Relaxed structures from a DFT study of these cases:
- bulk tetragonal (P4mm) PbZr0.5Ti0.5O3; ordered alloy, stress-free
- bulk fcc Au; stress-free
- a shorted capacitor of tetragonal (P4mm) PbZr0.5Ti0.5O3 (001) between Au(001) electrodes; 16 cation planes thick, ending in (Zr,Ti)O2 below and PbO above, ordered alloy, fcc Au strained to fit the film, abrupt single-domain model

They can include metastable forms, forms that only their symmetry keeps from distorting, and reference structures, such as a clean host or a free molecule. Many lattices were held, and may come from another functional. Learned potentials proposed many of the starting structures, and made any amorphous part.

A periodic stack of film and electrode (20 Au, 48 O, 16 Pb, 8 Ti and 8 Zr atoms), relaxed in r2SCAN+rVV10 with its third lattice vector free, with forces of up to 0.21 eV/Å left:
100
Lattice="5.6398 0 0 0 5.6398 0 -1.4099 -1.4099 45.5455" pbc="T T T"
O 1.377 1.47 1.543
O 4.294 1.475 1.55
O 1.382 4.202 1.536
O 4.29 4.197 1.543
Zr 2.841 0.022 1.838
Ti 0.024 2.844 1.895
O 0.036 2.856 3.668
O 2.856 0.036 3.832
Pb 0.036 0.036 4.166
Pb 2.856 2.856 4.166
O 1.398 1.495 5.764
O 4.314 1.495 5.763
O 1.398 4.218 5.765
O 4.314 4.218 5.764
Zr 2.856 0.036 6.044
Ti 0.036 2.856 6.117
O 0.036 2.856 7.888
O 2.856 0.036 8.048
Pb 0.036 0.036 8.387
Pb 2.856 2.856 8.387
O 1.398 1.495 9.983
O 4.314 1.495 9.983
O 1.398 4.218 9.983
O 4.314 4.218 9.983
Zr 2.856 0.036 10.26
Ti 0.036 2.856 10.337
O 0.036 2.856 12.107
O 2.856 0.036 12.265
Pb 0.036 0.036 12.605
Pb 2.856 2.856 12.605
O 1.398 1.495 14.201
O 4.314 1.495 14.201
O 1.398 4.218 14.201
O 4.314 4.218 14.201
Zr 2.856 0.036 14.477
Ti 0.036 2.856 14.555
O 0.036 2.856 16.325
O 2.856 0.036 16.482
Pb 0.036 0.036 16.822
Pb 2.856 2.856 16.822
O 1.398 1.495 18.418
O 4.314 1.495 18.416
O 1.398 4.218 18.42
O 4.314 4.218 18.418
Zr 2.856 0.036 18.694
Ti 0.036 2.856 18.772
O 0.036 2.856 20.542
O 2.856 0.036 20.699
Pb 0.036 0.036 21.036
Pb 2.856 2.856 21.036
O 1.398 1.495 22.631
O 1.398 4.218 22.596
O 4.314 4.218 22.631
O 4.314 1.495 22.664
Zr 2.856 0.036 22.914
Ti 0.036 2.856 22.981
O 0.098 2.918 24.751
O 2.826 0.006 24.916
Pb 0.052 0.028 25.233
Pb 2.848 2.872 25.233
O 4.335 1.515 26.642
O 1.418 1.512 26.837
O 4.332 4.237 26.837
O 1.411 4.231 26.943
Zr 2.876 0.056 27.131
Ti 0.032 2.852 27.129
O -0.178 2.642 28.911
O 3.295 0.475 29.071
Pb -0.037 0.284 29.499
Pb 3.104 2.783 29.499
Au -0.263 2.557 32.067
Au -0.249 -0.269 32.201
Au 2.577 -0.243 32.151
Au 2.551 2.571 32.201
Au 1.184 1.189 34.313
Au 4.007 1.187 34.318
Au 1.185 4.005 34.312
Au 4.009 4.003 34.313
Au -0.16 -0.159 36.444
Au -0.157 2.663 36.437
Au 2.661 2.66 36.444
Au 2.659 -0.161 36.451
Au 1.327 1.336 38.596
Au 4.152 1.332 38.59
Au 4.155 4.147 38.596
Au 1.332 4.152 38.603
Au -0.058 0.008 40.713
Au 2.772 -0.048 40.686
Au 0.007 2.827 40.715
Au 2.828 2.762 40.713
O -0.067 0.037 42.946
O 2.864 0.044 42.922
O -0.06 2.76 42.948
O 2.857 2.753 42.946
Zr 1.409 4.229 43.195
Ti 4.226 1.406 43.305
O 1.424 -1.396 45.148
O 4.221 1.401 45.062
Pb -1.39 -1.381 45.47
Pb 1.439 1.43 45.47

A periodic stack of film and electrode (20 Au, 48 O, 16 Pb, 8 Ti and 8 Zr atoms), relaxed in r2SCAN+rVV10 with its third lattice vector free:
100
Lattice="5.6398 0 0 0 5.6398 0 -1.4099 -1.4099 44.8101" pbc="T T T"
O 1.362 4.181 1.49
O 1.344 1.453 1.56
O 4.273 4.164 1.56
O 4.286 1.466 1.72
Zr 2.795 -0.025 1.772
Ti 0.048 2.868 1.918
O 0.091 2.911 3.693
O 2.778 -0.042 3.792
Pb 0.014 0 4.122
Pb 2.82 2.834 4.122
O 1.374 1.471 5.748
O 4.29 1.471 5.721
O 4.29 4.194 5.748
O 1.374 4.194 5.788
Zr 2.832 0.012 5.989
Ti 0.012 2.832 6.086
O 0.012 2.832 7.868
O 2.832 0.012 8.006
Pb 0.012 0.012 8.318
Pb 2.832 2.832 8.318
O 1.374 1.471 9.946
O 4.29 1.471 9.948
O 1.374 4.194 9.944
O 4.29 4.194 9.946
Zr 2.832 0.012 10.189
Ti 0.012 2.832 10.28
O 0.012 2.832 12.062
O 2.832 0.012 12.207
Pb 0.012 0.012 12.516
Pb 2.832 2.832 12.516
O 1.374 1.471 14.144
O 4.29 1.471 14.143
O 1.374 4.194 14.143
O 4.29 4.194 14.144
Zr 2.832 0.012 14.387
Ti 0.012 2.832 14.477
O 0.012 2.832 16.259
O 2.832 0.012 16.405
Pb 0.012 0.012 16.714
Pb 2.832 2.832 16.714
O 1.374 1.471 18.341
O 4.29 1.471 18.341
O 1.374 4.194 18.341
O 4.29 4.194 18.341
Zr 2.832 0.012 18.585
Ti 0.012 2.832 18.674
O 0.012 2.832 20.456
O 2.832 0.012 20.602
Pb 0.012 0.012 20.909
Pb 2.832 2.832 20.909
O 1.374 1.471 22.535
O 4.29 1.471 22.536
O 1.374 4.194 22.535
O 4.29 4.194 22.535
Zr 2.832 0.012 22.783
Ti 0.012 2.832 22.867
O 0.012 2.832 24.651
O 2.832 0.012 24.799
Pb 0.012 0.012 25.094
Pb 2.832 2.832 25.094
O 1.373 1.471 26.713
O 4.29 1.47 26.71
O 1.372 4.192 26.717
O 4.291 4.193 26.713
Zr 2.83 0.01 26.985
Ti 0.009 2.829 27.032
O 0.008 2.828 28.82
O 2.836 0.016 29.006
Pb -0.002 -0.002 29.228
Pb 2.818 2.818 29.228
O 1.363 4.183 30.748
O 1.363 1.472 30.756
O 4.291 1.472 30.77
O 4.292 4.183 30.756
Ti -0.002 2.818 31.069
Zr 2.816 -0.004 31.184
Au 1.343 1.346 33.543
Au 1.331 4.15 33.54
Au 4.166 4.163 33.543
Au 4.175 1.355 33.559
Au 2.764 -0.055 35.65
Au -0.055 -0.057 35.697
Au -0.056 2.764 35.693
Au 2.763 2.765 35.697
Au 1.361 1.351 37.803
Au 4.172 1.352 37.812
Au 1.358 4.177 37.808
Au 4.171 4.181 37.803
Au -0.038 2.782 39.921
Au -0.023 -0.034 39.959
Au 2.789 -0.031 39.965
Au 2.786 2.797 39.959
Au 1.331 1.468 41.964
Au 4.288 4.151 41.964
Au 4.177 1.357 42.195
Au 1.457 4.277 42.245
O 3.926 1.106 44.291
O 1.666 -1.154 44.411
Pb 4.126 -1.191 44.756
Pb 1.629 1.306 44.756
